Relaxed structures from a DFT study of interstitial H near the interface of SiO2 on the polar faces of Al0.25Ga0.75N

They can include metastable forms and reference structures, such as a clean host or a free molecule. Learned potentials proposed many of the starting structures, and made any amorphous part.

A periodic cell (Al20Ga59H7N75O73Si33, net moment 1 μB), relaxed in HSE06:
267
Lattice="11.4786 0 0 -0.4415 11.4701 0 0.8757 -0.6175 24.9292" pbc="T T T"
N 8.535 7.224 0.522
N 2.32 8.845 0.454
N 4.638 11.09 0.589
N 9.428 4.188 0.724
N 0.194 6.449 0.737
N 5.432 7.968 0.725
N 3.323 5.752 0.807
N 1.898 0.424 0.877
N 10.389 1.161 0.947
N 7.238 1.955 0.852
N 4.175 2.737 0.91
N 1.07 3.406 0.878
N 10.777 9.591 0.86
N 7.793 10.367 0.856
N 6.304 5.044 0.971
Ga 10.335 7.738 1.246
Ga 4.107 9.337 1.226
Ga 6.801 0.133 1.344
Ga 3.77 0.891 1.286
Ga 8.128 5.476 1.339
Ga 1.94 7.052 1.299
Ga 7.238 8.553 1.327
Al 1.078 10.078 1.295
Ga 9.028 2.423 1.422
Ga 11.187 4.707 1.37
Al 9.503 10.883 1.446
Al 0.614 1.67 1.472
Ga 5.936 3.229 1.469
Ga 2.823 3.992 1.459
Al 5.003 6.274 1.49
N 10.302 7.75 3.228
N 4.125 9.263 3.235
N 1.127 10.009 3.212
N 6.793 0.129 3.299
N 3.75 0.896 3.272
N 0.648 1.668 3.333
N 11.198 4.714 3.313
N 8.079 5.49 3.304
N 1.991 7.044 3.287
N 7.181 8.519 3.277
N 9.465 10.822 3.319
N 8.995 2.436 3.364
N 5.933 3.25 3.397
N 2.835 4.023 3.387
N 5.019 6.27 3.359
Ga 1.979 0.357 3.876
Ga 10.345 1.15 3.936
Al 6.347 5.012 3.946
Al 3.274 5.779 3.945
Ga 0.185 6.509 3.895
Ga 8.543 7.268 3.925
Al 5.445 8.039 3.903
Al 2.406 8.789 3.901
Ga 10.806 9.531 3.871
Ga 7.677 10.315 3.921
Ga 4.591 11.061 3.914
Ga 7.225 1.913 3.968
Ga 4.155 2.686 3.951
Ga 1.057 3.457 3.963
Ga 9.424 4.234 3.956
N 1.961 0.367 5.823
N 6.347 5 5.836
N 3.248 5.782 5.84
N 5.437 8.063 5.805
N 2.424 8.767 5.827
N 10.796 9.54 5.819
N 10.339 1.138 5.871
N 7.209 1.869 5.905
N 4.138 2.676 5.891
N 1.016 3.467 5.891
N 9.464 4.238 5.896
N 0.204 6.478 5.868
N 8.545 7.281 5.872
N 7.641 10.341 5.879
N 4.616 11.04 5.883
Al 1.944 7.01 6.437
Al 6.782 0.117 6.484
Ga 3.719 0.869 6.481
Ga 0.638 1.645 6.476
Ga 9 2.42 6.463
Ga 5.917 3.214 6.497
Ga 2.801 3.981 6.465
Al 11.206 4.721 6.467
Ga 8.102 5.492 6.527
Ga 5.031 6.277 6.51
Ga 10.327 7.773 6.474
Ga 7.196 8.541 6.511
Al 4.161 9.288 6.46
Ga 1.076 10.063 6.46
Ga 9.451 10.807 6.452
N 11.202 4.688 8.349
N 1.945 6.984 8.338
N 6.776 0.13 8.382
N 3.689 0.907 8.435
N 0.668 1.597 8.42
N 8.994 2.403 8.381
N 5.883 3.249 8.449
N 2.827 3.939 8.398
N 10.297 7.794 8.418
N 4.196 9.257 8.371
N 1.084 10.119 8.424
N 9.457 10.787 8.388
N 8.054 5.466 8.477
N 5.079 6.269 8.502
N 7.152 8.505 8.472
Al 4.133 2.697 8.941
Ga 0.134 6.483 8.948
Ga 2.398 8.786 8.914
Ga 10.328 1.121 8.973
Ga 7.224 1.93 9.024
Ga 1.049 3.409 9.04
Ga 9.433 4.184 9.019
Ga 3.295 5.704 9.031
Ga 7.675 10.307 9.002
Ga 4.576 11.066 9.027
Al 1.975 0.391 9.053
Al 6.337 4.974 9.137
Ga 8.533 7.261 9.109
Ga 10.797 9.56 9.082
Al 5.439 8.03 9.152
N 4.099 2.743 10.775
N 2.374 8.706 10.844
N 10.313 1.132 10.874
N 9.447 4.119 10.928
N 0.171 6.503 10.873
N 7.708 10.308 10.918
N 2.008 0.406 11.004
N 7.265 1.93 10.974
N 1.003 3.324 10.985
N 3.217 5.74 11.013
N 8.551 7.256 11.048
N 4.542 11.038 11.013
N 6.325 4.946 11.097
N 5.355 8.093 11.143
N 10.845 9.595 11.08
Al 1.893 6.973 11.164
Ga 6.805 0.126 11.513
Ga 3.818 1.02 11.51
Al 9.035 2.383 11.546
Ga 11.209 4.686 11.525
Ga 9.448 10.846 11.535
Al 0.561 1.552 11.556
Ga 5.83 3.095 11.568
Ga 2.761 3.908 11.643
Al 3.955 9.348 11.644
Ga 1.194 10.066 11.578
Ga 8.171 5.419 11.657
Ga 10.347 7.755 11.743
Ga 7.231 8.555 11.673
Ga 4.983 6.229 11.797
O 5.052 1.968 13.018
O 2.661 9.732 13.101
O 11.716 0.951 13.168
O 9.318 2.136 13.236
H 2.816 3.796 13.165
O 6.939 -0.063 13.282
O 11.368 5.14 13.267
H 10.547 7.863 13.264
O 8.679 5.241 13.376
O 7.532 8.923 13.44
O 4.979 6.037 13.623
O 9.084 11.043 13.714
Si 10.298 1.081 13.94
Si 7.501 10.414 14.021
Si 10.063 5.223 14.19
Si 5.173 2.243 14.632
O 3.253 7.669 14.613
Si 2.979 9.248 14.669
O 6.347 3.381 14.772
O 4.369 10.011 14.899
Si 4.122 6.335 14.953
O 3.699 2.683 15.131
O 10.14 3.988 15.224
O 2.983 5.201 15.216
O 10.059 6.531 15.181
O 5.571 0.982 15.544
O 10.618 1.442 15.478
O 6.911 10.467 15.537
O 1.131 3.219 15.676
Si 2.664 3.727 15.801
O 1.844 9.492 15.794
Si 5.361 10.885 15.827
O 7.716 5.55 15.889
Si 11.047 2.933 16.005
Si 7.089 4.038 16.064
O 5.011 6.545 16.333
Si 8.905 6.628 16.288
O 8.579 8.219 16.524
O 10.872 9.585 16.631
O 8.108 2.975 16.728
O 5.896 4.234 17.145
Si 0.922 9.314 17.133
Si 9.425 9.342 17.344
O 4.899 10.513 17.318
O 2.947 3.772 17.368
O 10.594 3.021 17.569
O 8.572 10.697 17.624
Si 5.555 5.729 17.662
O 9.423 6.136 17.742
O 1.03 7.856 17.881
Si 9.039 2.925 18.063
O 1.391 10.445 18.209
O 6.883 6.237 18.493
Si 3.099 4.572 18.737
O 4.355 5.598 18.727
O 9.825 8.863 18.84
Si 8.432 -0.003 18.949
O 8.84 1.545 18.856
Si 8.392 5.733 18.922
Si 4.9 10.955 18.868
O 4.436 0.827 19.037
O 1.795 5.493 18.989
O 8.548 4.12 19.056
O 6.858 -0.106 19.173
Si 1.337 7.019 19.263
Si 1.642 -0.44 19.717
O 4.407 9.666 19.736
O 2.02 1.126 19.837
O 3.366 3.369 19.773
Si 3.505 1.776 19.983
O 2.546 7.791 19.997
Si 9.909 9.792 20.172
O 11.158 10.8 20.163
O 8.871 6.438 20.288
O 11.532 6.85 20.257
O 8.624 10.749 20.256
Si 3.239 9.071 20.7
O 2.133 10.252 20.782
Si 10.147 7.082 21.053
O 9.995 8.674 21.311
O 4.186 1.726 21.435
O 5.618 -0.481 22.053
O 3.608 8.595 22.216
Si 5.148 0.985 22.468
Ga 7.039 3.498 22.561
O 10.073 6.443 22.568
O 6.427 1.775 23.015
O 6.139 8.607 23.201
O 11.461 4.311 23.326
O 1.583 7.262 23.283
O 10.234 1.942 23.401
O 2.855 4.629 23.431
O 1.567 0.872 23.516
O 8.686 4.003 23.509
O 7.448 6.273 23.458
O 4.754 6.518 23.534
Ga 6.013 10.351 23.517
O 8.187 -0.565 23.557
O 5.539 4.067 23.612
Si 2.702 8.36 23.556
O 8.764 8.36 23.598
O 10.338 10.384 23.636
O 4.136 0.626 23.742
Ga 1.272 5.512 23.718
Si 8.982 6.78 23.713
O 2.016 9.846 23.681
Si 10.18 3.483 23.83
Ga 11.302 0.618 23.896
Si 4.314 5.003 23.944
Si 6.179 7.211 23.877
Si 8.87 9.888 24.015
Si 2.722 -0.073 24.05
H 8.099 1.33 24.757
H 5.121 2.217 24.826
H 1.985 2.777 24.785
H 11.595 9.07 24.77
H 7.136 4.431 24.883

A periodic cell (Al20Ga59H7N75O73Si33, net moment 1 μB), relaxed in HSE06:
267
Lattice="11.4786 0 0 -0.4415 11.4701 0 0.8757 -0.6175 24.9292" pbc="T T T"
N 2.329 8.857 0.441
N 8.557 7.159 0.599
N 4.639 11.083 0.572
N 5.452 7.948 0.704
N 7.253 1.938 0.847
N 9.489 4.175 0.82
N 3.329 5.75 0.822
N 0.214 6.463 0.762
N 7.792 10.324 0.841
N 1.884 0.429 0.864
N 10.366 1.15 0.938
N 4.179 2.716 0.91
N 1.084 3.405 0.889
N 10.781 9.579 0.859
N 6.325 5.01 0.955
Ga 4.128 9.319 1.212
Ga 6.822 0.101 1.321
Ga 3.76 0.871 1.287
Ga 1.951 7.071 1.317
Ga 10.325 7.727 1.269
Ga 7.279 8.504 1.291
Al 1.076 10.078 1.292
Ga 11.237 4.721 1.422
Ga 8.153 5.452 1.399
Al 9.492 10.864 1.423
Al 0.595 1.669 1.46
Ga 9.036 2.411 1.456
Ga 5.941 3.202 1.468
Ga 2.834 3.977 1.47
Al 5.03 6.26 1.481
N 4.136 9.25 3.224
N 1.134 10.003 3.209
N 6.8 0.117 3.284
N 3.752 0.883 3.268
N 0.646 1.662 3.327
N 8.083 5.466 3.349
N 2.004 7.041 3.298
N 10.312 7.741 3.252
N 7.189 8.501 3.27
N 9.469 10.811 3.307
N 9 2.423 3.39
N 5.939 3.234 3.394
N 2.845 4.013 3.394
N 11.218 4.713 3.353
N 5.034 6.252 3.352
Ga 1.978 0.351 3.873
Ga 10.348 1.131 3.94
Al 3.287 5.771 3.946
Ga 0.198 6.511 3.918
Ga 8.546 7.259 3.933
Al 5.46 8.027 3.895
Al 2.417 8.787 3.901
Ga 10.809 9.525 3.87
Ga 7.681 10.294 3.906
Ga 4.601 11.048 3.905
Ga 7.229 1.894 3.972
Ga 4.162 2.671 3.953
Ga 1.068 3.443 3.976
Ga 9.438 4.22 3.978
Al 6.351 4.994 3.961
N 1.966 0.361 5.821
N 6.349 4.987 5.848
N 3.256 5.774 5.842
N 5.443 8.052 5.802
N 2.431 8.762 5.827
N 10.802 9.535 5.821
N 10.347 1.127 5.876
N 7.213 1.859 5.909
N 4.145 2.665 5.892
N 1.026 3.456 5.902
N 9.474 4.228 5.915
N 0.214 6.473 5.886
N 8.551 7.272 5.882
N 7.647 10.332 5.873
N 4.623 11.031 5.877
Al 1.954 7.004 6.442
Al 6.789 0.106 6.482
Ga 3.724 0.858 6.479
Ga 0.643 1.635 6.483
Ga 9.006 2.408 6.468
Ga 5.922 3.201 6.504
Ga 2.81 3.972 6.469
Al 11.216 4.712 6.477
Ga 8.108 5.483 6.533
Ga 5.037 6.27 6.514
Ga 10.332 7.768 6.478
Ga 7.202 8.534 6.509
Al 4.169 9.28 6.456
Ga 1.081 10.056 6.459
Ga 9.454 10.798 6.453
N 1.954 6.977 8.343
N 6.782 0.123 8.381
N 3.694 0.9 8.435
N 0.673 1.591 8.426
N 8.999 2.396 8.387
N 2.834 3.933 8.402
N 11.21 4.681 8.358
N 10.303 7.789 8.423
N 4.203 9.252 8.368
N 1.089 10.114 8.423
N 9.462 10.781 8.39
N 5.888 3.241 8.454
N 8.059 5.459 8.484
N 5.085 6.264 8.505
N 7.158 8.499 8.472
Al 4.138 2.689 8.944
Ga 0.14 6.478 8.95
Ga 2.406 8.782 8.91
Ga 10.333 1.114 8.976
Ga 7.229 1.923 9.025
Ga 1.056 3.403 9.046
Ga 9.439 4.178 9.023
Ga 3.303 5.698 9.034
Ga 7.681 10.3 9.001
Ga 4.582 11.059 9.024
Al 1.979 0.384 9.054
Al 6.341 4.967 9.142
Ga 8.538 7.255 9.109
Ga 10.803 9.555 9.082
Al 5.445 8.025 9.151
N 4.103 2.737 10.778
N 2.38 8.702 10.839
N 10.318 1.129 10.879
N 9.451 4.117 10.934
N 0.176 6.499 10.875
N 7.714 10.305 10.917
N 2.011 0.4 11.005
N 7.269 1.926 10.975
N 1.008 3.321 10.991
N 3.223 5.735 11.017
N 8.556 7.252 11.048
N 4.546 11.035 11.012
N 6.327 4.943 11.102
N 5.361 8.09 11.141
N 10.85 9.591 11.081
Al 1.899 6.969 11.158
Ga 6.81 0.123 11.51
Ga 3.819 1.013 11.503
Al 9.038 2.38 11.549
Ga 11.213 4.685 11.529
Ga 9.453 10.842 11.534
Al 0.566 1.55 11.56
Ga 5.834 3.091 11.571
Ga 2.766 3.905 11.646
Al 3.959 9.344 11.637
Ga 1.199 10.059 11.576
Ga 8.174 5.417 11.659
Ga 10.352 7.751 11.743
Ga 7.237 8.551 11.671
Ga 4.988 6.23 11.8
O 5.062 1.98 13.026
O 2.656 9.727 13.089
O 11.722 0.959 13.175
O 9.32 2.14 13.24
H 2.824 3.794 13.168
O 6.944 -0.063 13.278
O 11.363 5.151 13.27
H 10.553 7.862 13.264
O 8.673 5.247 13.382
O 7.544 8.923 13.436
O 4.98 6.074 13.631
O 9.09 11.048 13.717
Si 10.302 1.087 13.944
Si 7.509 10.414 14.014
Si 10.058 5.237 14.193
Si 5.178 2.258 14.637
O 3.248 7.692 14.65
Si 2.969 9.27 14.664
O 6.341 3.405 14.784
O 4.356 10.045 14.879
Si 4.122 6.355 14.962
O 3.702 2.69 15.141
O 10.14 4.005 15.23
O 2.986 5.213 15.204
O 10.049 6.548 15.181
O 5.589 0.998 15.548
O 10.618 1.456 15.483
O 6.911 10.463 15.526
O 1.132 3.232 15.674
Si 2.665 3.742 15.793
O 1.817 9.539 15.768
Si 5.365 10.896 15.808
O 7.705 5.574 15.896
Si 11.048 2.949 16.006
Si 7.085 4.06 16.074
O 5.006 6.553 16.349
Si 8.897 6.65 16.289
O 8.559 8.239 16.523
O 10.839 9.614 16.615
O 8.112 3.003 16.733
Si 0.893 9.34 17.102
O 5.9 4.249 17.166
Si 9.396 9.372 17.337
O 4.908 10.506 17.297
O 2.946 3.803 17.361
O 10.598 3.043 17.572
O 8.536 10.726 17.616
Si 5.557 5.745 17.678
O 9.42 6.162 17.742
O 1.021 7.874 17.823
Si 9.043 2.955 18.066
O 1.352 10.456 18.196
O 6.883 6.254 18.514
Si 3.084 4.603 18.73
O 4.357 5.608 18.746
O 9.796 8.898 18.834
Si 4.878 10.99 18.83
Si 8.402 0.034 18.938
O 4.385 0.852 18.948
O 8.838 1.577 18.86
Si 8.402 5.764 18.935
O 1.784 5.53 18.972
O 8.55 4.146 19.067
O 6.822 -0.029 19.158
Si 1.332 7.066 19.221
Si 1.603 -0.429 19.701
O 4.397 9.722 19.729
O 1.972 1.142 19.79
O 3.336 3.386 19.76
Si 3.457 1.784 19.911
O 2.556 7.837 19.93
O 11.531 6.953 20.213
Si 9.866 9.821 20.171
O 8.583 10.782 20.246
O 11.125 10.82 20.165
O 8.889 6.457 20.301
Si 3.228 9.102 20.677
O 2.114 10.279 20.763
Si 10.166 7.128 21.061
O 9.93 8.714 21.318
O 4.159 1.69 21.353
O 5.532 -0.546 22.101
O 3.587 8.586 22.183
Si 5.059 0.931 22.422
Ga 6.635 3.501 22.377
O 10.212 6.464 22.537
O 6.391 1.752 22.824
O 6.141 8.571 23.149
O 1.565 7.309 23.286
O 11.693 4.178 23.395
O 2.847 4.682 23.414
O 7.396 6.19 23.391
O 1.451 0.864 23.534
O 10.092 2.061 23.496
O 4.775 6.504 23.532
Si 2.7 8.39 23.541
Ga 6.017 10.3 23.515
O 7.767 10.76 23.504
O 5.408 3.982 23.622
O 10.306 10.355 23.631
O 4.043 0.714 23.704
O 9.082 4.602 23.699
Ga 1.288 5.573 23.739
Si 9.029 6.406 23.704
O 8.804 8.134 23.702
O 2.026 9.877 23.65
Ga 11.159 0.634 23.888
Si 6.217 7.191 23.852
Si 2.653 -0.039 24.04
Si 10.324 3.592 23.952
Si 4.272 5.037 23.976
Si 8.874 9.705 23.978
H 8.157 1.329 24.753
H 5.085 2.2 24.827
H 1.966 2.809 24.795
H 11.596 9.036 24.767
H 7.202 4.425 24.867

A periodic cell (Al20Ga59H7N75O73Si33, charge -1), relaxed in HSE06:
267
Lattice="11.4786 0 0 -0.4415 11.4701 0 0.8757 -0.6175 24.9292" pbc="T T T"
N 2.311 8.854 0.455
N 8.548 7.185 0.624
N 4.624 11.083 0.566
N 5.441 7.949 0.719
N 7.234 1.94 0.849
N 9.488 4.17 0.839
N 3.317 5.754 0.835
N 0.206 6.458 0.771
N 7.768 10.331 0.845
N 1.834 0.402 0.885
N 4.159 2.713 0.893
N 1.071 3.396 0.897
N 6.306 5.003 0.946
N 10.759 9.569 0.877
N 10.342 1.153 0.955
Ga 3.732 0.873 1.233
Ga 4.119 9.321 1.196
Ga 6.796 0.108 1.31
Ga 1.95 7.059 1.313
Ga 10.313 7.718 1.276
Ga 7.26 8.509 1.293
Al 1.053 10.06 1.306
Ga 2.83 3.978 1.446
Ga 11.231 4.717 1.428
Ga 8.129 5.451 1.355
Al 9.472 10.863 1.42
Al 0.572 1.665 1.466
Ga 9.01 2.414 1.456
Ga 5.915 3.201 1.453
Al 5.018 6.254 1.473
N 4.12 9.249 3.227
N 1.117 9.994 3.224
N 6.783 0.117 3.284
N 3.732 0.881 3.25
N 0.629 1.66 3.336
N 8.066 5.463 3.335
N 1.991 7.038 3.307
N 10.301 7.736 3.265
N 7.175 8.504 3.279
N 9.452 10.808 3.311
N 8.982 2.422 3.396
N 5.922 3.231 3.393
N 2.831 4.009 3.388
N 11.207 4.712 3.364
N 5.022 6.252 3.355
Ga 1.966 0.348 3.859
Ga 10.33 1.13 3.933
Ga 4.146 2.665 3.934
Al 6.338 4.991 3.946
Al 3.276 5.766 3.934
Ga 0.189 6.51 3.916
Ga 8.529 7.252 3.92
Al 5.445 8.026 3.887
Al 2.406 8.782 3.9
Ga 10.792 9.521 3.869
Ga 7.663 10.295 3.9
Ga 4.58 11.049 3.887
Ga 7.209 1.894 3.963
Ga 1.059 3.442 3.969
Ga 9.419 4.223 3.965
N 1.954 0.359 5.818
N 6.337 4.985 5.843
N 3.245 5.77 5.84
N 5.43 8.051 5.801
N 2.42 8.759 5.832
N 10.787 9.533 5.825
N 10.333 1.126 5.876
N 7.2 1.857 5.908
N 4.132 2.662 5.886
N 1.015 3.454 5.902
N 9.461 4.227 5.911
N 0.203 6.471 5.892
N 8.537 7.269 5.879
N 7.633 10.332 5.874
N 4.61 11.03 5.873
Al 1.945 7.001 6.436
Al 4.158 9.28 6.448
Ga 1.069 10.054 6.448
Ga 9.44 10.797 6.445
Al 6.775 0.105 6.473
Ga 3.713 0.857 6.468
Ga 0.631 1.633 6.47
Ga 8.992 2.409 6.456
Ga 5.908 3.2 6.491
Ga 2.801 3.969 6.458
Al 11.204 4.71 6.466
Ga 8.095 5.481 6.523
Ga 5.026 6.268 6.502
Ga 10.318 7.765 6.468
Ga 7.189 8.532 6.499
N 1.946 6.975 8.343
N 6.771 0.122 8.377
N 3.684 0.899 8.431
N 0.663 1.589 8.419
N 8.989 2.395 8.38
N 5.878 3.241 8.449
N 2.826 3.931 8.397
N 11.2 4.679 8.352
N 10.291 7.787 8.418
N 4.194 9.251 8.365
N 1.078 10.111 8.419
N 9.45 10.78 8.387
N 8.049 5.458 8.48
N 5.077 6.262 8.502
N 7.147 8.498 8.469
Al 4.13 2.688 8.936
Ga 0.129 6.476 8.936
Ga 2.397 8.781 8.901
Al 1.969 0.383 9.039
Ga 10.322 1.114 8.964
Ga 7.22 1.923 9.015
Ga 1.048 3.401 9.034
Ga 9.428 4.177 9.014
Ga 3.296 5.694 9.026
Ga 7.669 10.298 8.993
Ga 4.574 11.058 9.015
Al 6.333 4.966 9.134
Ga 8.527 7.254 9.102
Al 5.436 8.023 9.144
Ga 10.791 9.552 9.07
N 4.097 2.735 10.774
N 2.372 8.702 10.834
N 10.311 1.128 10.869
N 9.445 4.115 10.927
N 0.168 6.499 10.863
N 7.705 10.304 10.912
N 2.002 0.397 10.993
N 7.264 1.926 10.967
N 1.003 3.319 10.982
N 3.217 5.734 11.013
N 8.547 7.253 11.044
N 4.541 11.033 11.008
N 6.323 4.942 11.098
Al 1.891 6.967 11.142
N 5.353 8.089 11.139
N 10.84 9.59 11.072
Ga 6.804 0.124 11.506
Ga 3.809 1.008 11.48
Al 0.558 1.548 11.546
Al 9.033 2.379 11.54
Ga 11.208 4.685 11.517
Ga 9.445 10.842 11.523
Ga 5.83 3.091 11.569
Ga 2.759 3.903 11.643
Al 3.952 9.343 11.638
Ga 1.188 10.057 11.556
Ga 8.171 5.417 11.655
Ga 10.345 7.749 11.734
Ga 7.23 8.552 11.669
Ga 4.983 6.228 11.796
O 5.078 2.002 13.028
O 2.68 9.72 13.088
O 11.72 0.953 13.16
O 9.322 2.139 13.231
H 2.816 3.791 13.166
O 6.946 -0.057 13.275
O 11.377 5.16 13.255
H 10.549 7.863 13.254
O 8.691 5.258 13.374
O 7.534 8.929 13.435
O 4.99 6.063 13.627
O 9.088 11.049 13.717
Si 10.304 1.086 13.936
Si 7.505 10.419 14.017
Si 10.077 5.245 14.185
Si 5.204 2.28 14.637
O 3.29 7.701 14.653
Si 2.996 9.276 14.667
O 6.373 3.422 14.779
O 4.367 10.071 14.891
Si 4.15 6.357 14.968
O 3.731 2.713 15.147
O 10.168 4.003 15.21
O 3.004 5.226 15.219
O 10.076 6.551 15.176
O 5.615 1.021 15.548
O 10.639 1.459 15.469
O 6.915 10.475 15.532
O 1.159 3.234 15.665
Si 2.688 3.753 15.809
O 1.842 9.536 15.767
Si 5.373 10.92 15.828
O 7.741 5.579 15.892
Si 11.074 2.951 15.993
Si 7.118 4.068 16.074
O 5.044 6.554 16.345
Si 8.928 6.66 16.291
O 8.594 8.252 16.509
O 10.88 9.613 16.618
O 8.145 3.006 16.721
Si 0.932 9.343 17.114
O 5.931 4.252 17.162
Si 9.433 9.377 17.336
O 4.904 10.548 17.315
O 2.958 3.807 17.377
O 10.632 3.044 17.557
O 8.578 10.732 17.607
Si 5.59 5.746 17.683
O 9.451 6.184 17.743
O 1.066 7.882 17.84
Si 9.076 2.961 18.059
O 1.397 10.47 18.192
O 6.918 6.263 18.501
O 4.384 5.615 18.738
O 8.874 1.578 18.84
Si 3.118 4.602 18.752
O 9.829 8.903 18.831
Si 8.444 0.037 18.935
Si 8.434 5.772 18.941
Si 4.909 10.996 18.866
O 4.442 0.865 19.032
O 8.606 4.161 19.042
O 1.822 5.537 18.992
O 6.869 -0.055 19.152
Si 1.37 7.072 19.244
Si 1.645 -0.412 19.7
O 4.427 9.703 19.728
O 2.009 1.158 19.79
O 3.375 3.393 19.782
Si 3.494 1.795 19.984
O 2.586 7.847 19.958
O 11.164 10.828 20.147
O 11.56 6.956 20.219
Si 9.908 9.827 20.169
O 8.629 10.791 20.241
O 8.921 6.483 20.293
Si 3.261 9.116 20.705
O 2.147 10.295 20.765
Si 10.195 7.136 21.072
O 9.979 8.727 21.318
O 4.118 1.695 21.452
Ga 6.635 3.431 22.117
O 5.045 10.92 22.062
O 3.587 8.604 22.217
Si 5.036 0.916 22.514
O 10.232 6.473 22.541
O 6.294 1.672 23.098
O 6.142 8.593 23.193
O 1.579 7.267 23.279
O 11.72 4.14 23.407
O 2.871 4.655 23.429
O 7.416 6.229 23.414
O 1.414 0.845 23.541
O 10.069 2.078 23.509
Ga 6.016 10.346 23.476
O 7.775 10.763 23.482
O 4.762 6.511 23.552
Si 2.687 8.368 23.559
O 5.47 3.986 23.658
Ga 1.317 5.536 23.747
Si 9.041 6.422 23.714
O 8.85 8.149 23.699
O 1.938 9.822 23.671
O 10.303 10.366 23.659
O 3.989 0.596 23.751
O 9.142 4.667 23.771
Ga 11.123 0.651 23.901
Si 6.209 7.191 23.855
Si 10.332 3.604 23.967
Si 4.319 4.999 23.964
Si 8.869 9.711 23.981
Si 2.582 -0.096 24.057
H 8.102 1.35 24.754
H 5.139 2.221 24.808
H 1.949 2.8 24.802
H 11.582 9.027 24.786
H 7.097 4.377 24.853
